Computed values

## AsIn [No. 216], He interstitial at the (111) intrinsic stacking fault, net charge 0 e
r2SCAN (VASP) results
remark: not checked against measurements
segregation energy (on the lowest site in the fault, negative if bound): -0.148 eV

## Al3Sc [No. 221], nickel on a scandium site at a coherent twin boundary (CTB) on (111), mirror twin
r2SCAN (VASP) results
remark: not checked against measurements; the reference site may not be converged; a lower structure may be missing
segregation energy (on the site nearest the fault plane, negative if bound): -0.158 eV
segregation energy (on the lowest site near the fault, negative if bound): -0.197 eV
change in the fault energy per 1% of sites (of the Sc sites, estimated for a dilute random solution): -2.6 mJ/m²

## AlN [P63mc], Mg on Al's site at the I1 stacking fault on (0001), charge -1
HSE06 on r2SCAN geometries (VASP) results
remark: not checked against measurements; uncertain by about 0.01 eV from the potential step across the fault
segregation energy (on the site nearest the fault plane, negative if bound, from the side of the polar fault on which the guest's energy is lower): 0.197 eV
segregation energy (on the lowest site near the fault, negative if bound, from the side of the polar fault on which the guest's energy is lower): -0.004 eV

## Ru [No. 194], lead on a ruthenium site at a coherent twin boundary (CTB) on (10-12)
RPBE on r2SCAN geometries results
remark: not checked against measurements; the reference site may not be converged
segregation energy (on the tighter site in the fault plane, negative if bound): 0.119 eV
segregation energy (on the lowest site near the fault, negative if bound): -0.761 eV

## one titanium atom incorporated on the silicon sublattice in the outermost plane of the silicon-terminated (011) face of IrSi, b < a < c setting
BEEF-vdW on rescaled rev-vdW-DF2 geometries results
remark: the same calculation in rev-vdW-DF2 missed its lab check on pure metals; reference state: a whole plane shifted sideways, so it may depend on the slab's size
segregation energy (from the like site 4.5 Å deep, negative if this site is favored): -0.15 eV

## Cu [Fm-3m], Nb on Cu's site at the extrinsic stacking fault on (111)
r²SCAN results
remark: not checked against measurements
segregation energy (on the site nearest the fault plane, negative if bound): -0.031 eV

## Ta [Im-3m], Cd on Ta's site at the coherent twin boundary on (112), after sliding sideways from the ideal structure
RPBE on r2SCAN geometries results
remark: not checked against measurements
segregation energy (on the site nearest the fault plane, negative if bound): -0.026 eV

## GaN [No. 186], silicon replacing nitrogen at the prismatic stacking fault on the (11-20) plane, R = 1/2[1-101], q = -1
r²SCAN results
remark: not checked against measurements
segregation energy (on the site nearest the fault plane, negative if bound): -0.514 eV

## AlRu [No. 221], Ta substituting for Al at the (110) antiphase boundary, 1/2[1-11] shift, after a sideways translation away from the ideal geometry
r²SCAN results
remark: not checked against measurements
segregation energy (on the site nearest the fault plane, negative if bound): 0.249 eV
segregation energy (on the lowest site near the fault, negative if bound): -0.003 eV

## Si [No. 227], Si-site Sb at the (111) ISF, q = 0, impurity together with the carrier it contributes, as at high dopant concentration
r2SCAN (VASP) results
remark: not checked against measurements; may be wrong, to judge by measurements
segregation energy (on the site nearest the fault plane, negative if bound): -0.069 eV

## CSi [No. 186], germanium occupying the carbon site at a fault with the (4,1) stacking sequence on the (0001) plane, 4H, Zhdanov sequence towards the Si face, q = 0
HSE06 on r2SCAN geometries (VASP) results
remark: not checked against measurements
segregation energy (on the site nearest the fault plane, negative if bound, from the bulk's hexagonal site): 0.015 eV
segregation energy (on the lowest site near the fault, negative if bound, from the bulk's hexagonal site): -0.012 eV

## Mo [Im-3m], Ge on Mo's site at the top of the slip by 1/2[11-1] on (112)
r²SCAN results
remark: not checked against measurements
segregation energy (on the site nearest the fault plane, negative if bound): -0.866 eV

## BN [No. 216], sulfur on a nitrogen site at a coherent twin boundary (CTB) on (111), rotation-type twin, total supercell charge +1
HSE06 on r2SCAN geometries results
remark: not checked against measurements
segregation energy (on the site nearest the fault plane, negative if bound, from the side of the polar fault on which the guest's energy is lower): -0.096 eV

## AlNi [No. 221], Ta substituting for Ni at the (110) antiphase boundary, 1/2[1-11] shift, after a sideways translation away from the ideal geometry
r²SCAN results
remark: not checked against measurements
segregation energy (on the site nearest the fault plane, negative if bound): -0.738 eV

## CdS [P63mc], P on S's site at the I2 stacking fault on (0001), charge -1
r²SCAN results
remark: not checked against measurements
segregation energy (on the site nearest the fault plane, negative if bound, from the side of the polar fault on which the guest's energy is lower): 0.023 eV
segregation energy (on the lowest site near the fault, negative if bound, from the side of the polar fault on which the guest's energy is lower): -0.004 eV

## Ge [No. 227], interstitial iron atom at an extrinsic-type stacking fault lying in the (111) plane, net charge 0 e
HSE06 on r2SCAN geometries (VASP) results
remark: not checked against measurements; the reference site may not be converged
segregation energy (on the lowest site in or beside the fault, negative if bound): -0.040 eV